Calculated properties

DFT-PBEsol predicts that the (001) TiNb2 surface in Cmcm (11.9 Å film) has a density of states within about 0.2 eV of the Fermi level of 1.419 states/eV per atom.
DFT (r2SCAN) predicts that the (110) surface of In3Se4 in C2/m (7.6 Å film) has a density of states within about 0.2 eV of the Fermi level of 0.300 states/eV per atom.
DFT (r2SCAN) gives the (100) FeIr2Rh surface in I4/mmm (3.8 Å film) a density of states within about 0.2 eV of the Fermi level of 1.207 states/eV per atom, a spin polarisation near the Fermi level of -19.64 % and a largest spin moment on one atom of 3.359 μB.
DFT-PBEsol predicts that a (100)-oriented slab of FeIrB (about 8 Å thick (on the ordered crystal's own axes)) has a density of states within about 0.2 eV of the Fermi level of 0.641 states/eV per atom, a spin polarisation near the Fermi level of -41.03 % and a largest spin moment on one atom of 2.708 μB.
DFT (r2SCAN) predicts that the (101) RhPt2 surface in I4_1/amd (7.6 Å film) has a density of states within about 0.2 eV of the Fermi level of 1.661 states/eV per atom.
DFT-PBEsol gives the (110) Ti3Cu surface in P4/mmm (8.1 Å film) a density of states within about 0.2 eV of the Fermi level of 1.454 states/eV per atom.
optB86b-vdW predicts that a (0001)-oriented slab of Fe2Al (about 10 Å thick ({111} on the underlying cubic axes)) has a density of states within about 0.2 eV of the Fermi level of 0.581 states/eV per atom, a spin polarisation near the Fermi level of -18.79 % and a largest spin moment on one atom of 2.352 μB.
DFT (r2SCAN) gives the (010) PtNi4CuAl4 surface in Amm2 (7.6 Å film) a density of states within about 0.2 eV of the Fermi level of 0.556 states/eV per atom.
DFT (LDA) gives the (10-10) FeAl6Si2 surface in P-62m (11.5 Å film) a density of states within about 0.2 eV of the Fermi level of 0.274 states/eV per atom.
hybrid DFT (HSE06) gives the (010) face of Cu2GeTe3 (copper germanium telluride) in Imm2 (18.8 Å film) a density of states within about 0.2 eV of the Fermi level of 0.067 states/eV per atom.
HSE03 predicts that the (10-10) Ta2Fe3Co surface in P6_3/mmc (4.1 Å film) has a density of states within about 0.2 eV of the Fermi level of 0.618 states/eV per atom, a spin polarisation near the Fermi level of -1.24 % and a largest spin moment on one atom of 3.254 μB.
DFT (r2SCAN) predicts that WRuNi2 in I-4m2 has a density of states within about 0.2 eV of the Fermi level of 0.790 states/eV per atom and a mean Fermi velocity of 3.027 10⁵ m/s.